DFT results

crystal	symmetry	case	functional	remark	formation energy [eV]
H2CdO2	P-3m1	neutral Cd vacancy, 30-atom cell, from the pure elements	PBE+D3(BJ)	-	5.44
Li3YBi2	#164	neutral point defect V_Li (14-fold site), 36-atom cell, from the pure elements	PET-OMat-S (machine-learned potential)	-	0.82
MgSnO2	Pm	neutral Sn interstitial, 24-atom cell, from the pure elements	r2SCAN+D3(BJ)	-	1.70
Al4N3P	#215	neutral point defect H_i, 64-atom cell, from the pure elements	PET-OMAD-S (machine-learned potential)	-	0.27
2H-silicon carbide	-	neutral point defect V_C, 48-atom cell, Si-rich	DFT-PBEsol	-	4.35
MgIrAl2	#225	neutral point defect Ir_Al, 32-atom cell, from the pure elements	PET-MAD-S 1.6 (machine-learned potential)	-	0.84
GeBi2Sb2Te7	#156	neutral point defect V_Sb (site 2 of 2), 36-atom cell, from the pure elements	rVV10	-	1.82
CuAu-ordered Ga2AsSb	#115	neutral point defect Sb_As, 32-atom cell, from the pure elements	DFT-PBE	doubtful: it includes the strain energy of another functional's geometry	0.50
Si3Ge3N8	Pm	neutral Si vacancy (site 1 of 3), 28-atom cell, from the pure elements	DFT-PBE	doubtful: it includes the strain energy of another functional's geometry	10.90
HfZrN2	#187	neutral point defect Zr_Hf, under -1.2% of biaxial strain in the (0001) plane, 36-atom cell, from the pure elements	DFT-PBE	doubtful: it includes the strain energy of another functional's geometry	0.05
BiSbAs2O10	P-1	neutral O vacancy (site 3 of 5), 28-atom cell, from the pure elements	SevenNet-l3i5 (machine-learned potential)	-	0.22
BaSrF4	R-3m	neutral Sr-on-Ba antisite, 24-atom cell, from the pure elements	SevenNet-l3i5+D3(BJ) (machine-learned potential)	-	-0.15